[r2SCAN with HSE06 band edges] Dy2OS2 in P2_1/c, no. 14, Cl_{S}, on the 4e position, fractional coordinates 0.18, 0.63, 0.58 (remark: 4f levels left out): transition level above valence band (+1/0) = 3.45 eV, transition level below conduction band (+1/0) = 0.09 eV
[r2SCAN with HSE06 band edges] YAG (Y3Al5O12) in Ia-3d, no. 230, Mo_{Al}, Wyckoff site 16a, x = 0, y = 0, z = 0 (remark: further charges may be stable): unpaired electrons (charge +3) = 0.00, unpaired electrons (charge +2) = 1, unpaired electrons (charge +1) = 2, unpaired electrons (charge 0) = 3
[DFT (r2SCAN)] strontium zinc fluoride SrZn2F6 in P-31m, no. 162, (11-20) slab, 2 F termination above F, from the bulk band edges: electron affinity = 3.0 eV
[hybrid DFT (HSE06)] rock-salt MgO, B_{Mg}–Va_{Mg} center (remark: some electrons of B_Mg(-2) may be the host's own): binding energy (positive if they attract) (Fermi level at the conduction band's bottom) = 0.67 eV
[DFT (r2SCAN)] SrMg4Ga2 intermetallic in Cmmm, no. 65, (001) slab, a half layer of SrMg2 termination above Mg2Ga2: outer atoms move out from slab middle (Sr) = -0.39 Å, outer atoms move out from slab middle (Mg) = -0.36 Å
[DFT (r2SCAN)] monoclinic HfO2 in P2_1/c, no. 14, La_{Hf}–Nb_{Hf} center: binding energy (positive if they attract) (La_Hf(0) + Nb_Hf(+1) → La_Hf–Nb_Hf(+1)) = 0.22 eV, binding energy (positive if they attract) (La_Hf(-1) + Nb_Hf(+1) → La_Hf–Nb_Hf(0)) = 0.36 eV, binding energy (positive if they attract) (La_Hf(-1) + Nb_Hf(0) → La_Hf–Nb_Hf(-1)) = 0.15 eV, binding energy (positive if they attract) (La_Hf(-1) + Nb_Hf(-1) → La_Hf–Nb_Hf(-2)) = -0.09 eV
[DFT (r2SCAN)] Ba3Al2Sn2 intermetallic in Immm, no. 71, (013) slab, Ba termination above Al: work function = 2.0 eV
[r2SCAN+rVV10] β′-As2Te3 in P21/m, (001) surface, ending in 8 Te over As, from the bulk band edges: electron affinity = 4.4 eV
[r2SCAN with HSE06 band edges] anatase TiO2, Li_{i}, growth conditions giving the lowest defect formation energy: formation energy with Fermi level in mid gap = -1.64 eV
[r2SCAN+rVV10 with HSE06 band edges] cesium rubidium bromide Cs2Rb3Br5 in C2/m, no. 12, Ba_{Cs}, growth conditions giving the lowest defect formation energy: formation energy with Fermi level at valence band top (charge +1) = -4.53 eV, formation energy with Fermi level at valence band top (charge 0) = 0.45 eV
[DFT (r2SCAN)] Pr(HF)(BF4)2F in P21/m, (10-1) surface, ending in F (out of 4 F) over F (out of F2B), H, FB (out of F2B), 3 F (out of 4 F) and FB (remark: 4f levels left out): filled surface states above valence top = 0.91 eV, empty surface states below conduction bottom = 0.57 eV, tensile surface stress averaged over directions = 0.5 N/m
[DFT (r2SCAN)] magnesium rhodium boride Mg8Rh4B in Fd-3m, no. 227, Va_{Rh}^{0}, Rh-rich chemical potentials: unrelaxed formation energy = 2.03 eV, change of net moment = 0.0 μB
[hybrid DFT (HSE06)] lanthanum zinc oxide La2Zn2O5 in Pnma, no. 62, (010) slab, O termination above La, from the bulk band edges: electron affinity = 0.5 eV
[DFT (r2SCAN)] YPtAl2 intermetallic in Cmcm, no. 63, (001) slab, Al termination above YPt: tensile surface stress averaged over directions = 1.1 N/m
[r2SCAN with HSE06 band edges] BaWTeO5F2 in P2_1/c, no. 14, Va_{Te} (remark: further charges may be stable): transition level above valence band (-3/-4) = 2.85 eV, transition level below conduction band (-3/-4) = 1.68 eV
[r2SCAN+rVV10] Ge0.625Mg0.375Se in Pnma, random alloy (remark: The semilocal gap was 0.12 eV narrower at other k-points than at the end members' valleys, so the gap is too wide by about that): mean nearest neighbour distances (Ge–Se) = 2.82 Å, mean nearest neighbour distances (Mg–Se) = 2.76 Å